DFT results

Task: estimate the HSE06 (partly with r2SCAN force constants) + T-matrix and Boltzmann transport result for Br at the N position in wurtzite GaN (P6₃mc) (defects of charge +2 at 1×10²⁰ cm⁻³, no scattering by free electrons or holes, mean over crystal directions) (remark: the same calculation in r2SCAN missed its lab check on dopants that give free carriers; the defect's scattering is probably a little low).
Answer: lattice thermal conductivity κL at 200 K 149 W/m-K, lattice thermal conductivity κL at 400 K 78.4 W/m-K and lattice thermal conductivity κL at 600 K 56.5 W/m-K